Simulation summary

According to HSE06 hybrid DFT, CoMn2Sn (F-43m) (+2% biaxial strain in the (111) plane, other dimensions held) has a calculated band gap of 0.0 eV. At the HSE06 hybrid DFT level, STa (P6_3/mmc) shows an average DOS within approximately ±0.4 eV of the Fermi level of 0.459 states/eV per atom and a highest zone-center phonon frequency of the computed cell of 386.9 cm^-1. At the PET-OMAD-S (machine-learned potential) level, AgGa2V (P4/mmm) (remark: without LO-TO splitting) shows a highest optical phonon frequency at Γ of 257 cm^-1. At the r2SCAN meta-GGA level, CNTi3V (Imm2) shows an atomic volume of 12 Å³/atom.